| Formula | Symmetry | System | Functional | Remark | Result | lab value |
|---|---|---|---|---|---|---|
| Pb2SnSSe2 | Immm | - | GGA-PBEsol | without LO-TO splitting | ω_max(Γ) 186 1/cm | - |
| VO4 | C2/c | - | r2SCAN+D3(BJ) | - | average volume per atom 11.4 Å³/atom | - |
| VAg3 | Pm-3m | -0.5% uniaxial strain along [111] | GGA-PBE | - | total magnetic moment per atom 0.90 Bohr magnetons per atom | - |
| Lu3La3Ga2O10 | Fmm2 | - | r²SCAN | - | average volume per atom 14.1 Å³/atom | - |
| MgPbSe2 | R3m | - | HSE06@PBE | - | calculated band gap 1.65 eV | - |
| Ba3BPO7 | P63mc | - | TPSS | - | hole effective mass (harmonic mean over directions) 1.943 m_0 | - |
| Sr2Bi2O4BrCl | Amm2 | ε_biax = -1.5% in the (001) plane | PET-MAD-S 1.6 (machine-learned potential) | - | average volume per atom 20.4 Å³/atom | - |
| ruthenium(VIII) oxide (RuO4) | C2/c | ε_biax = +1.5% in the (100) plane | PET-MAD-S 1.6+D3(BJ) (machine-learned potential) | - | elastic strain energy 0.410 meV atom⁻¹; average in-plane stress (σ_xx + σ_yy)/2 (tensile > 0) 0.274 GPa | - |
| spinel magnesium thiochromite | - | - | r²SCAN | - | calculated band gap 1.61 eV | - |
| rutile rhodium dioxide | - | uniaxial strain ∥ [110]: +1.5% | GGA-PBEsol | - | length of lattice vector a 4.498 Å; c 3.064 Å; mass density 7.228 g/cm³; average nearest-neighbor distance ⟨d_NN⟩ 1.948 Å; minimum first-shell distance around O 1.935 Å; longest O–X distance (X = first-shell neighbor) 1.972 Å | unstrained RhO2 (rutile, P42/mnm): a = 4.486, c = 3.088 Å; unstrained RhO2 (tetragonal, P42/mnm): density = 7.2 g/cm³ (298 K) |
| sodium lanthanum titanate (NaLaTi2O6) | I-42m | ε_biax = -2.4% in the (001) plane | GGA-PBEsol | - | length of lattice vector a 5.275 Å; c 7.938 Å; mass density 5.316 g/cm³; average nearest-neighbor distance ⟨d_NN⟩ 2.035 Å; minimum first-shell distance around La 2.440 Å; longest La–X distance (X = first-shell neighbor) 2.638 Å | - |
| ZrGeO4 | P2/c | on the lattice of ZrSiO4 | GGA-PBE | - | calculated minimum direct band gap 3.897 eV | - |
| CaPbSn2O6 | Amm2 | - | GGA-PBE | - | conduction-band effective mass 0.53 m_0 | - |
| SiO2 | P1 | +0.5% biaxial strain in the (001) plane | LDA | - | conduction-band effective mass 2.15 m_0 | SiO2 (amorphous): electron mass = 0.5 m_e (film, tunnelling effective mass, thermally grown thin oxide, Fowler-Nordheim tunnelling) |
| PbZnHgTe3 | Imm2 | - | GGA-PBEsol | - | length of lattice vector a 4.525 Å; b-axis lattice constant 4.556 Å; c 20.71 Å; mass density 6.659 g/cm³; average nearest-neighbor distance ⟨d_NN⟩ 2.785 Å | - |
| SrV4O7 | C2/c | - | PBE+U | - | total magnetic moment per atom 0.67 Bohr magnetons per atom | - |